Calculated properties

With r²SCAN, we obtain for a Mn-on-In substitution in bixbyite indium(III) oxide (indium site having 6 oxygen neighbours, mean distance 2.19 Å, excess of spin-up over spin-down worth 3 μB at charge +1 and 4 μB at charge 0, charge +1 relaxed to a metastable form) (remark: the host also self-traps holes; from an extrapolated curve; such barriers missed their lab check, and real ones can be far lower) a classical hole capture barrier at charge 0 from the configuration coordinate diagram of 0.03 eV and a Marcus barrier for hole capture in charge state 0 of 0.02 eV.
Calculations on a vacant O site adjacent to a N-on-O substitution in monoclinic hafnia (O sites with 4 Hf ligands, mean bond length 2.20 Å, and 3 Hf ligands, mean bond length 2.08 Å, net spin moment 1 μB when the charge is 0 and 0 μB when it is -1, metastable geometry at charge -1) with DD-r2SCAN (remark: such barriers missed their lab check, and real ones can be far lower) yield a classical electron capture barrier at charge 0 from the configuration coordinate diagram of 0.10 eV and an Eb (Marcus), electron capture, q = 0 of 0.07 eV.